DFT results

rVV10 predicts that ReLiNaI₆ (space group P312, trigonal) (remark: not the ground state) has a compression modulus of 14 GPa.
MACE-MPA-0 (machine-learned potential) gives Zn₃PdPt₂Zr₃ (space group P6̄2m, hexagonal) a compression modulus of 126 GPa.